{"compound": "SiH3OCH(CH2N(CH3)2)(CH3) adsorbed on Ni/Si-terminated NiSi(010) (axes b < a < c)", "method": "detailed balance with unit sticking on r2SCAN+rVV10//rev-vdW-DF2", "remark": "the same calculation in rev-vdW-DF2 missed its lab check on binding energies", "log10(k_des/s⁻¹) at 200 °C": -1.6, "log10(k_des/s⁻¹) at 300 °C": 2.1, "log10(k_des/s⁻¹) at 400 °C": 4.7}
{"compound": "H2O on Si-terminated CoSi2(111)", "method": "detailed balance with unit sticking on rev-vdW-DF2", "remark": "this method missed its lab check on binding energies", "log10(k_des/s⁻¹) at 200 °C": 12.0, "log10(k_des/s⁻¹) at 300 °C": 12.5, "log10(k_des/s⁻¹) at 400 °C": 12.8}
{"compound": "C2H4 adsorbate on Co(0001)", "method": "detailed balance with unit sticking on r2SCAN+rVV10//rev-vdW-DF2", "remark": "the same calculation in rev-vdW-DF2 missed its lab check on binding energies", "log10(k_des/s⁻¹) at 200 °C": 2.7, "log10(k_des/s⁻¹) at 300 °C": 5.1, "log10(k_des/s⁻¹) at 400 °C": 6.7}
{"compound": "MoOCl4 adsorbed on Mo(110)", "method": "detailed balance with unit sticking on r2SCAN+rVV10//rev-vdW-DF2", "remark": "the same calculation in rev-vdW-DF2 missed its lab check on binding energies; some starts fell apart, so it may be short-lived", "log10(k_des/s⁻¹) at 200 °C": -54.3, "log10(k_des/s⁻¹) at 300 °C": -41.8, "log10(k_des/s⁻¹) at 400 °C": -33.1}
{"compound": "RuCl4 adsorbate on Ru(0001)", "method": "detailed balance with unit sticking on RPBE//rev-vdW-DF2", "remark": "the same calculation in rev-vdW-DF2 missed its lab check on binding energies", "log10(k_des/s⁻¹) at 200 °C": -22.6, "log10(k_des/s⁻¹) at 300 °C": -15.5, "log10(k_des/s⁻¹) at 400 °C": -10.6}
{"compound": "Al(N(CH3)2)2I surface species on the Al-terminated (110) facet of γ-phase TiAl", "method": "detailed balance with unit sticking on RPBE//rev-vdW-DF2", "remark": "the same calculation in rev-vdW-DF2 missed its lab check on binding energies", "log10(k_des/s⁻¹) at 200 °C": 6.1, "log10(k_des/s⁻¹) at 300 °C": 8.5, "log10(k_des/s⁻¹) at 400 °C": 10.2}
{"compound": "HBr adsorbed on Al-terminated Al3Ti(110)", "method": "detailed balance with unit sticking on optB88-vdW//rev-vdW-DF2", "remark": "the same calculation in rev-vdW-DF2 missed its lab check on binding energies", "log10(k_des/s⁻¹) at 200 °C": 11.2, "log10(k_des/s⁻¹) at 300 °C": 11.7, "log10(k_des/s⁻¹) at 400 °C": 12.0}
{"compound": "O2 adsorbate on Ni(111)", "method": "detailed balance with unit sticking on r2SCAN+rVV10//rev-vdW-DF2", "remark": "the same calculation in rev-vdW-DF2 missed its lab check on binding energies", "log10(k_des/s⁻¹) at 200 °C": -2.5, "log10(k_des/s⁻¹) at 300 °C": 0.8, "log10(k_des/s⁻¹) at 400 °C": 3.1}
{"compound": "MoCl4 adsorbed on Mo/N-terminated β-Mo2N(001)", "method": "detailed balance with unit sticking on r2SCAN+rVV10//rev-vdW-DF2", "remark": "the same calculation in rev-vdW-DF2 missed its lab check on binding energies; may include the slab's own magnetism", "log10(k_des/s⁻¹) at 200 °C": -49.1, "log10(k_des/s⁻¹) at 300 °C": -37.3, "log10(k_des/s⁻¹) at 400 °C": -29.0}
{"compound": "SiHF3 on Si-terminated hexagonal MoSi2(10-11)", "method": "detailed balance with unit sticking on r2SCAN+rVV10//rev-vdW-DF2", "remark": "the same calculation in rev-vdW-DF2 missed its lab check on binding energies", "log10(k_des/s⁻¹) at 200 °C": 12.8, "log10(k_des/s⁻¹) at 300 °C": 13.1, "log10(k_des/s⁻¹) at 400 °C": 13.2}
{"compound": "SiHCl3 adsorbed on Si-terminated Mo5Si3(110)", "method": "detailed balance with unit sticking on r2SCAN+rVV10//rev-vdW-DF2", "remark": "the same calculation in rev-vdW-DF2 missed its lab check on binding energies", "log10(k_des/s⁻¹) at 200 °C": 12.0, "log10(k_des/s⁻¹) at 300 °C": 12.6, "log10(k_des/s⁻¹) at 400 °C": 12.9}
{"compound": "HCOOH adsorbate on W(110)", "method": "detailed balance with unit sticking on optB88-vdW//rev-vdW-DF2", "remark": "the same calculation in rev-vdW-DF2 missed its lab check on binding energies", "log10(k_des/s⁻¹) at 200 °C": -0.9, "log10(k_des/s⁻¹) at 300 °C": 2.4, "log10(k_des/s⁻¹) at 400 °C": 4.6}